Simulation summary

Q: What does DFT-PBEsol give for NbGa3 (I4/mmm, tetragonal)?
A: The D(E) averaged from about 0.4 eV below to about 0.4 eV above E_F is 0.211 states/eV per atom.

Q: What does LAK give for PtAg4 (R-3m, rhombohedral)?
A: The D(E) averaged from about 0.4 eV below to about 0.4 eV above E_F is 0.289 states/eV per atom.

Q: What does PBE+D3(BJ) give for WReSe4 (P-6m2, hexagonal)?
A: The D(E) averaged from about 0.4 eV below to about 0.4 eV above E_F is 0.482 states/eV per atom.

Task: estimate the DFT-PBEsol result for SnPbSi2CGe3 (Pm, monoclinic) (2/2 SL) (remark: doubtful).
Answer: D(E) averaged from about 0.4 eV below to about 0.4 eV above E_F 0.217 states/eV per atom